Simulation summary

Crystal	Symmetry	Method	Compression modulus [GPa]
Cd₃Hg₂S₂Te₃	#160	Stillinger-Weber (force field)	49
scandium hafnium niobium nitride (Sc₃Hf₂NbN₆)	#12	DFT-PBEsol	253
Sr₂Ag₂Ga intermetallic	#15	PET-MAD-S 1.6 (machine-learned potential)	40
YLuS₂Te	#5	DFT-r2SCAN	52